DFT results

Q: What does PBEsol give for Pt10Cd2AsP [I4/mmm, no. 139] (remark: doubtful: it includes the strain energy of another functional's geometry)?
A: The energy of mixing from Pt5CdAs and Pt5CdP in the P4/mmm structure is 5.717 meV/atom.